First-principles data

compound; space group; functional; enthalpy of formation [eV atom⁻¹]; experiment
KCuFeSe2; Cccm; r2SCAN+rVV10; -0.7; -
Na2Ca2(O2)3; I2_13; r²SCAN; -1.6; -
europium(II) sulfate; P2_1/c; r²SCAN; -2.4; -
LuBiO4; P-1; r²SCAN; -2.2; -
Ag2NiPdF6; R-3; r2SCAN+U; -1.6; -
wurtzite gallium(III) nitride; -; r²SCAN; -0.7; formation enthalpy = -37.7 kcal/mol (standard heat of formation extracted from N2 equilibrium pressure curve, equilibrium N2 pressure)
sodium metastannate; C2/m; r2SCAN+rVV10; -2.0; Na2SnO3 (phase not stated): formation enthalpy = -276 kcal/mol (298 K)
ScSI; P6_3mc; PBE; -1.6; -